| Compound | Symmetry | System | Functional | Remark | Result |
|---|---|---|---|---|---|
| AlSc | Pm-3m, no. 221 | Be(Al) center | r2SCAN meta-GGA | - | q_Bader(Be) -0.89 e; atomic magnetic moment of beryllium 0 μ_B; relaxation volume ΔV_rel -6.2 Å^3; shortest Be-Sc interatomic distance 2.84 Å; shortest Be-Al interatomic distance 3.38 Å |
| β-Ga2O3 | C2/m | Be on Ga's site next to Si on Ga's site, charge 0, on the Ga site with 4 O at 1.84 to 1.87 Å, atom: Be with 4 O at 1.65 to 1.78 Å, part of the defect | r2SCAN meta-GGA | - | net Bader charge on Be in the ground state 1.75 e |
| Ir | Fm-3m | Be migration by the vacancy mechanism, on Ir's site, paired with a vacancy of Ir | r2SCAN meta-GGA | - | net Bader charge of the Be atom in the transition state 1.63 e; transition-state beryllium magnetic moment 0 μ_B; transition-state relaxation volume -7.0 Å^3; minimum Be-Ir distance at the transition state 2.24 Å |
| bromellite (beryllia) | - | (B(Be) + v(Be)) complex, q = -1 | r2SCAN meta-GGA | - | net atomic charge from Bader analysis for one Be atom 3.3 Å from the center of the defect 1.72 e; q_Bader(Be) averaged over 2 atoms 3.5 Å from the defect center 1.72 e; q_Bader(Be) averaged over 2 atoms 3.8 Å from the defect center 1.72 e |
| zinc-blende GaAs | F-43m | As on Ga's site next to Be on Ga's site, charge +1, atom: Be with 4 As at 2.27 to 2.34 Å, part of the defect | r2SCAN meta-GGA | - | net Bader charge on Be in the ground state 1.54 e |
| tungsten mononitride (WN) | Pm-3m, no. 221 | Be(i) center | r2SCAN meta-GGA | - | q_Bader(Be) 1.76 e; atomic magnetic moment of beryllium 0 μ_B; relaxation volume ΔV_rel 3.4 Å^3; shortest Be-N interatomic distance 1.94 Å |
| molybdenum (Mo) | Im-3m, no. 229 | (100) cleavage with Be replacing Mo atoms at the fracture plane, 2.52 Be atoms/nm² (1 per 4 primitive surface cells), charge-neutral supercell, cleaved between atomic layers 1.58 Å apart, Be on the relaxed cleavage surface | r2SCAN meta-GGA | r2SCAN probably overstates the clean faces' magnetism | q_Bader(Be) 0.69 e; shortest Be-Mo interatomic distance 2.473 Å; Be height above the topmost host atom -0.23 Å |